Q: What does DFT (r2SCAN) give for TaN (P-62m) (ε-phase structure, in tension along [2-1-10], other stresses relaxed)?
A: The min. Ta-N distance at max. stress (neighbors defined at zero strain) is 2.04 Å and the max. Ta-N interatomic distance at max. stress (zero-strain neighbor list) is 2.52 Å.